PBEsol predicts that Nb2Ru (I4/mcm) has a volume of 16.8 Å³ per atom. PET-OMat-S (machine-learned potential) gives Mn4Ru2AlGa5 (I4mm) (remark: not the ground state; doubtful: it relaxed to a cell whose proportions differ from the given one's by over 8%) an energy of formation of -0.20 eV per atom.